Within DFT-r2SCAN, tetragonal MgTa2Mn (P4/mmm, #123) is found to have a net magnetic moment μ of 0.00 μB per atom.
tetragonal Sc5Pd2H6 (I4/mmm, #139) was studied in DFT-r2SCAN, where its mean atomic volume equals 11.7 Å^3/atom.
Within DFT-r2SCAN, tetragonal Ti7MnAl24 (P4mm, #99) is found to have a K0 of 113 GPa.
Within DFT-r2SCAN, the (10-11) surface of TiMnGe (P-62m) is found to have a specific surface energy of 1.91 J m⁻².
Within r2SCAN+rVV10, monoclinic Ni3TiTe5 (P21/m, #11) (remark: the magnetic order is undecided) is found to have a net magnetic moment μ of 0.04 μB per atom.
orthorhombic FeGaGe2 (Cmcm, #63) was studied in DFT-r2SCAN, where its computed E_gap equals 0.00 eV.
Within DFT-r2SCAN, triclinic Sr2Ca2MnTiGe2O12 (P1, #1) is found to have a ΔEf of -2.74 eV per atom.
Within r2SCAN+rVV10, Bi2CuAlS5 (Cmc21) is found to have a ΔEf of -0.61 eV per atom.
orthorhombic CoNi4Pt (Cmmm, #65) was studied in DFT-r2SCAN, where its net magnetic moment μ equals 0.92 μB per atom.
Within r2SCAN+U, orthorhombic LiFeAsO4 (lithium iron arsenate) (I212121, #24) is found to have a largest local moment of 3.35 μ_B, a magnetization of 0.00 T and a magnetic energy difference ΔE = E_other − EFM (lowest-energy other order) of -2.9 meV per magnetic atom.
monoclinic V2O5 (vanadium pentoxide) (P21/m, #11) was studied in r2SCAN+U+rVV10, where its K0 equals 53 GPa. Measurements on V2O5 (Pmmn) find a bulk modulus of 50 GPa.
Within DFT-r2SCAN, triclinic Cr2InSi (P-1, #2) is found to have a ΔEf of -0.06 eV per atom.
Within r2SCAN+rVV10, triclinic GeSi2Te5 (P-1, #2) is found to have a density ρ of 4.76 g/cm3, an E_hull (compound itself excluded from the hull) of 44 meV/atom and a cohesive energy of 3.31 eV per atom.
Within DFT-HSE06, triclinic BeSi2O5 (P-1, #2) is found to have a computed E_gap of 7.49 eV.
RbPbCl3 (R3m) was studied in r2SCAN+rVV10, where its computed minimum vertical gap between the valence and conduction bands equals 5.03 eV.
trigonal Ca2MgS3 (P-3m1, #164) was studied in DFT-r2SCAN, where its density ρ equals 2.63 g/cm3, its E_hull (compound itself excluded from the hull) equals 27 meV/atom and its cohesive energy equals 4.62 eV per atom.
Within DFT-r2SCAN, cubic NaBa2IrO6 (Fm-3m, #225) is found to have a decomposition energy per O2 released of 2.20 eV per molecule and a relative mass loss Δm/m0 for the first O2 release step of 2.4 %.
Within r2SCAN+rVV10, orthorhombic TaNb2Te5 (C2221, #20) (remark: the magnetic order is undecided) is found to have a largest local moment of 1.20 μ_B, a magnetization of 0.00 T, an absolute DOS spin polarization at EF of 0.00 % and a magnetic energy difference ΔE = E_other − EFM (lowest-energy other order) of -3 meV per magnetic atom.
Within r2SCAN+DMFT at 600 K with a fixed double counting, paramagnetic, hexagonal TiCr2GaC2 (P63/mmc, #194) (double counting: fixed, bands: r2scan, kelvin: 600) is found to have a DMFT bandgap Eg in the PM phase of 0.0 eV, a max. long-lived local moment mz (DMFT, PM phase) of 0.80 μ_B and a maximum DMFT instantaneous local moment √⟨m_z²⟩ of 2.09 μ_B.
hexagonal MgBeTe2 (P63mc, #186) was studied in r2SCAN+rVV10, where its ΔEf equals -0.60 eV per atom.
Within DFT-r2SCAN, hexagonal V3MoAl2C2 (P63/mmc, #194) is found to have a density ρ of 5.56 g/cm3, an E_hull (compound itself excluded from the hull) of 57 meV/atom, a cohesive energy of 5.75 eV per atom and a DOS at the Fermi level of 0.48 per eV per atom.
tetragonal MnInAsO5 (P4/nmm, #129) was studied in r2SCAN+U+rVV10, where its mean atomic volume equals 13.1 Å^3/atom.
Within DFT-r2SCAN, orthorhombic Ca2SiO4 (dicalcium silicate) (Pbcm, #57) is found to have a modulus of rigidity (G) of 50 GPa and an elastic modulus of 130 GPa. When Ca2SiO4 (phase not stated) is measured, the Young's modulus is 140 GPa.
Within DFT-r2SCAN, tetragonal Nb2RuRh4Pt (I4/mmm, #139) is found to have a ΔEf of -0.55 eV per atom.
Within DFT-r2SCAN, FeCuGa (P63/mmc) is found to have a density ρ of 8.26 g/cm3, an E_hull (compound itself excluded from the hull) of 81 meV/atom, a cohesive energy of 3.84 eV per atom and a DOS at the Fermi level of 0.43 per eV per atom.
orthorhombic FeBeSi (Fdd2, #43) was studied in DFT-r2SCAN, where its density ρ equals 5.38 g/cm3, its E_hull (compound itself excluded from the hull) equals -11 meV/atom and its cohesive energy equals 4.65 eV per atom. Experiment gives FeBeSi (Γ) a density of 5.13 g/cm³.
Within diffusion Monte Carlo on cohesion (with LDA's fixed nodes, against r2SCAN), rhombohedral Cs2IF (R-3m, #166) is found to have a cohesive energy correction ΔE_coh from diffusion quantum Monte Carlo of 0.12 eV per atom.
Within r2SCAN+rVV10, hexagonal Cu2CoSe3 (P63/mmc, #194) is found to have a density ρ of 6.59 g/cm3, an E_hull (compound itself excluded from the hull) of 49 meV/atom, a cohesive energy of 3.80 eV per atom and a DOS at the Fermi level of 0.32 per eV per atom.
Within r2SCAN+rVV10, hexagonal LiBr (lithium bromide) (P63/mmc, #194) is found to have a ΔEf of -1.73 eV per atom. In the lab, LiBr (NaCl type, Fm-3m) shows a formation enthalpy of -83.9 kcal/mol (298 K).
orthorhombic CuSc3O6 (Imma, #74) was studied in DFT-r2SCAN, where its net magnetic moment μ equals 0.00 μB per atom.
Within r2SCAN+rVV10, CdInBiTe (Cmmm) is found to have a density ρ of 6.11 g/cm3, an E_hull (compound itself excluded from the hull) of 117 meV/atom, a cohesive energy of 2.42 eV per atom and a DOS at the Fermi level of 0.00 per eV per atom.
Within r2SCAN+rVV10, monoclinic YSc3Te6 (Pm, #6) is found to have a mean atomic volume of 31.3 Å^3/atom.